Calculated properties

a free-standing (001) film of 2 cation layers cut from tetragonal (P42/nmc) HfO2, indexed on a 3.6 × 3.6 × 5.2 Å cell, bare, held to its symmetry | one-shot HSE06 on r2SCAN+rVV10 orbitals and geometries (remark: this method missed its lab check; keeps its phase only while its symmetry is held; the k-mesh can miss a band edge) | ionisation energy (from the bulk band edge, mean of both faces): 8.35 eV
a free-standing (100) film of 6 cation layers cut from antipolar orthorhombic (Pbca) Hf0.5Zr0.5O2, indexed on a 10.0 × 5.2 × 5.1 Å cell, Hf and Zr in alternate planes, with 1 × (O replaced by NH) on each face per 27 Å² cell | one-shot HSE06 on r2SCAN+rVV10 orbitals and geometries (remark: this method missed its lab check; sensitive to the arrangement of H; the k-mesh can miss a band edge) | ionisation energy (from the bulk band edge, mean of both faces): 7.76 eV
freestanding (001)-oriented monoclinic ZrO2 (P21/c) thin film with a thickness of 2 cation layers, with 2 H2O taken up on each face per 27 Å² cell | one-shot HSE06 on r2SCAN+rVV10 orbitals and geometries (remark: this method missed its lab check; sensitive to the arrangement of H; the k-mesh can miss a band edge) | ionisation energy (from the bulk band edge, mean of both faces): 7.12 eV